First-principles data

formula & system & functional & remark & result \\
\hline
H$_3$PO$_4$-induced splitting of Si(OH)$_3$-NHCH$_3$ (SiCN model cluster) at its Si–N bond under aqueous conditions & 3 further explicit waters, etchant at 1 mol/L, associative path & ωB97M-V/SMD//B3LYP-D4 & this method missed its lab check & electronic complexation energy (reactant complex minus separated reactants) -95.0 kJ/mol; electronic energy of TS1 (Si–O bond formation) relative to the isolated reactants -85.8 kJ/mol; electronic energy ΔE of the addition intermediate referenced to the free reactants -123.7 kJ/mol; E$_{elec}$(TS2, Si–N breaking and H transfer) − E$_{elec}$(separated reactants) -81.5 kJ/mol; ΔE$_{elec}$ of the product complex vs. separated reactants -154.7 kJ/mol \\
H$_3$PO$_4$ attack on cluster-modeled low-k organosilicate (Si(CH$_3$)(OH)$_2$-OSiH$_3$) in water with Si-O bond rupture & 3 further explicit waters, etchant at 1 mol/L, associative path & ωB97M-V/SMD//B3LYP-D4 & this method missed its lab check & electronic complexation energy (reactant complex minus separated reactants) -44.4 kJ/mol; electronic energy of TS1 (Si–O bond formation) relative to the isolated reactants 2.4 kJ/mol; electronic energy ΔE of the addition intermediate referenced to the free reactants -5.0 kJ/mol; E$_{elec}$(TS2, Si–O breaking and H transfer) − E$_{elec}$(separated reactants) 20.5 kJ/mol; ΔE$_{elec}$ of the product complex vs. separated reactants -40.4 kJ/mol \\
aqueous cleavage of the Ge-O bond of GeH(GeH3)2-OH (a cluster model of germanium) by F⁻ & 3 further explicit waters, etchant at 1 mol/L, associative path & ωB97M-V/SMD//B3LYP-D4 & this method missed its lab check & electronic complexation energy (reactant complex minus separated reactants) -42.7 kJ/mol; electronic energy of formation of the first intermediate (adduct) from the isolated reactants -24.3 kJ/mol; electronic energy of TS2 (H transfer) relative to the separated reactants 16.8 kJ/mol; E$_{el}$(INT2, adduct) − E$_{el}$(separated reactants) 16.1 kJ/mol; ΔE$_{elec}$ of the product complex vs. separated reactants -23.9 kJ/mol \\
aqueous cleavage of the Si-O bond of Si(CH(CH3)2)(OH)2-OSiH3 (a cluster model of a low-k film or a silane's monolayer) by F⁻ & 3 further explicit waters, etchant at 1 mol/L, associative path & ωB97M-V/SMD//B3LYP-D4 & this method missed its lab check & electronic complexation energy (reactant complex minus separated reactants) -59.1 kJ/mol; electronic energy of TS1 (Si–F bond formation) relative to the isolated reactants -25.3 kJ/mol; electronic energy ΔE of the addition intermediate referenced to the free reactants -37.6 kJ/mol; electronic energy of TS2 (Si-O bond cleavage) relative to the separated reactants -13.9 kJ/mol; ΔE$_{elec}$ of the product complex vs. separated reactants -35.9 kJ/mol \\